Simulation summary

compound; symmetry; case; theory; remark; result
H/Si(001)-(2×1), H-covered everywhere but the reaction site; -; "reaction Ge2H6(g) → GeH3* + GeH3* (dissociative adsorption; GeH3 goes to the Ge atom and GeH3 to the Si atom) at neighbouring atoms of two dimers in one row (bare Si and bare Ge), 2.36 nm² supercell"; transition-state theory on HSE06-D3(BJ)//r2SCAN+rVV10; r2SCAN+rVV10 missed its lab check on barriers; "log10 of the rate coefficient in s⁻¹ for crossing the barrier out of the adsorbed state at 800 °C 9.5; log10 of the rate coefficient in s⁻¹ for crossing the barrier out of the adsorbed state at 1000 °C 9.9"
InP; No. 216; stretched along [100], otherwise unconstrained; r²SCAN; -; "E_strain at tensile strain ε = 15% 120.5 meV per atom; E_strain at tensile strain ε = 17.5% 164.7 meV per atom; E_strain at tensile strain ε = 20% 215.4 meV per atom; E_strain at tensile strain ε = 22.5% 272.0 meV per atom; E_strain at tensile strain ε = 25% 333.8 meV per atom; E_strain at tensile strain ε = 27.5% 399.8 meV per atom"
the reaction chain-C6* → CCCCC* + C* on Al-terminated γ-TiAl(110); -; chain-C6: a chain of bare carbon atoms; optB88-vdW//rev-vdW-DF2; not checked against measurements; ΔE_r (each adsorbed species calculated separately) -0.24 eV
isolated neutral Ba–W diatomic system; -; spin-polarized (unrestricted), lowest state found; scalar-relativistic MP2; "less sure, as one determinant describes the pair poorly; unlike r2SCAN's"; "net unpaired electron count at an internuclear distance of 2.2 Å 2; net unpaired electron count at an internuclear distance of 2.4 Å 2; net unpaired electron count at an internuclear distance of 2.6 Å 6"
H at an interstitial site in amorphous In-Ga-Zn oxide (In:Ga:Zn = 1:2:1 at. ratio); -; 171-atom supercell, sample 3; DD-PBE0 + transition-state theory with r2SCAN prefactors; "a learned potential made the glass; the activation energy is too high, to judge by measurements"; "common logarithm of the defect's diffusion coefficient in cm² s⁻¹, charge state +1, 100 °C -18.3; common logarithm of the defect's diffusion coefficient in cm² s⁻¹, charge state +1, 200 °C -14.7; common logarithm of the defect's diffusion coefficient in cm² s⁻¹, charge state +1, 300 °C -12.3; common logarithm of the defect's diffusion coefficient in cm² s⁻¹, charge state +1, 400 °C -10.6"
α-GeTe; R3m; interstitial Pd, in the growth that favours it most, with chemical potentials relative to the elements of -0.95 eV for Pd; r2SCAN+rVV10 with HSE06 band edges; "a lower state may be missing; the defect may not keep this charge in a larger cell; not checked against measurements"; formation energy (charge +1, Fermi level at VBM) 1.55 eV
amorphous In-Ga oxide (In:Ga = 1:5); -; "interstitial H (charge 0; as H on metal; nearest metals Ga at 2.2 Å, In at 2.8 Å, Ga at 2.8 Å, Ga at 3.0 Å and Ga at 3.1 Å)"; HSE06 on r2SCAN geometries; "not checked against measurements; a learned potential made the glass; the structure isn't a minimum in HSE06; this form is never the stable one in HSE06"; "rms EPR linewidth ΔB_rms (whole pattern, In, Ga and H hyperfine structure) 24.7 mT; rms EPR linewidth ΔB_rms (whole pattern, In, Ga and H hyperfine structure, top-contributing nucleus left out) 8.3 mT; PR_spin (fraction of cell, ≈180 atoms) 0.015"
gas-phase dissociative electron attachment e⁻ + GaPhCl2 → GaPhCl⁻ + Cl; -; -; PBE0-D3(BJ)//ωB97X-D3(BJ); not checked against measurements; thermodynamic threshold energy at 0 K 2.29 eV